{"compound": "Co6NbTi", "space_group": "P4/mmm, #123", "system": "-1.5% biaxial strain in the (001) plane", "method": "PET-OMat-S (machine-learned potential)", "mean atomic volume [Å³ per atom]": 11.6}